A neutral missing platinum atom in a sheet of SnPt2O6 (supercell size: 27 atoms, reference: pure elements) was studied in DFT-r2SCAN, where its defect formation energy equals 5.02 eV.

A neutral missing mercury atom in Na2HgSe2 [I4/mmm] (supercell size: 25 atoms, reference: pure elements) was studied in DFT-PBEsol, where its defect formation energy equals 2.56 eV.

Within DFT-r2SCAN, Zr4AlFe15Au4 [R3m] is found to have an a-axis lattice constant of 9.870 angstrom and a cell length c of 12.16 angstrom.

LaPdGa [P-62m] was studied in HISS, where its near-Fermi-level density of states (DOS, window half-width ≈ 0.4 eV) equals 0.481 states/eV per atom.

Ge2SnSiO8 [P-1] was studied in rigid-ion Morse (force field), where its modulus of rigidity (Hill average) equals 143.9 GPa, its Young's modulus E in the Hill approximation equals 366.5 GPa, its frequency of the highest optical mode at Γ in the computed cell equals 957.0 cm^-1, its ΔE_mix vs. P21/c GeSiO4 and P21/c GeSnO4 equals 21.79 meV per atom, its νH equals 0.274 and its longitudinal acoustic velocity (polycrystalline average) equals 8.791 km s⁻¹.

The (10-11) surface of NaMnCl3 (sodium manganese trichloride) [R-3] (16.2 Å thick layer) was studied in HSE12s, where its net spin moment equals 1.00 Bohr magnetons per atom.

A 2D form of Re2SSe2Te [P-1] (2 ML) was studied in HISS, where its valence band maximum below the vacuum level equals 5.73 eV.

Within revM06, a neutral missing tin atom (6-fold site) in Mn3Sn2S2 [R-3m] (cell size N_atoms = 28) (remark: doubtful: the moment doesn't fit the electron count, so bands are partly filled on this k-mesh) is found to have a calculated occupied-unoccupied gap of 0.000 eV, a M_tot per cell of 31.25 Bohr magnetons and a maximum local spin moment of 3.332 Bohr magnetons.